With r2SCAN+U, we obtain for monoclinic FeAlRh2O6 [Cm, no. 8] an enthalpy of formation of -1.7 eV/atom.

Calculations on monoclinic Ba12Lu5Bi9O42 [C2/m, no. 12] with r2SCANh yield an enthalpy of formation of -2.3 eV/atom.

Calculations on EuTiCr3As5 [R3m] with r2SCAN yield an enthalpy of formation of -0.6 eV/atom.

Calculations on orthorhombic In2GeS5 [Imm2, no. 44] with r2SCAN+rVV10 yield an enthalpy of formation of -0.6 eV/atom.

Calculations on tetragonal ScCr2As2 [P4/nmm, no. 129] with r2SCAN+rVV10 yield an enthalpy of formation of -0.6 eV/atom.

Calculations on monoclinic Ga2ZrO5 [P2/c, no. 13] with r2SCAN yield an enthalpy of formation of -2.7 eV/atom.

With r2SCAN, we obtain for orthorhombic Lu2MoO5 [Cmcm, no. 63] an enthalpy of formation of -3.0 eV/atom.

Calculations on monoclinic NbV7Te8 [C2/m, no. 12] with r2SCAN+rVV10 yield an enthalpy of formation of -0.6 eV/atom.

Calculations on orthorhombic Pd2HfO6 [Pnnm, no. 58] with r2SCAN yield an enthalpy of formation of -1.5 eV/atom.

Calculations on tetragonal Ta2Ge [I4/mmm, no. 139] with r2SCAN yield an enthalpy of formation of -0.2 eV/atom.

Calculations on AlZr3N5 [Cmcm] with r2SCAN yield an enthalpy of formation of -1.6 eV/atom.

With r2SCAN+rVV10, we obtain for La2NiSnS6 [P21/c] an enthalpy of formation of -1.5 eV/atom.

With r2SCAN+rVV10, we obtain for orthorhombic LaAgMgSe3 [Pnma, no. 62] an enthalpy of formation of -1.4 eV/atom.

Calculations on monoclinic ordered CoGe0.5Si0.5 [P21, no. 4] with r2SCAN yield an enthalpy of formation of -0.2 eV/atom.

Calculations on monoclinic Lu2HgSiO6 [P21/c, no. 14] with r2SCAN+rVV10 yield an enthalpy of formation of -3.0 eV/atom.

With r2SCAN, we obtain for tetragonal niobyl phosphate [P4/n, no. 85] an enthalpy of formation of -2.7 eV/atom.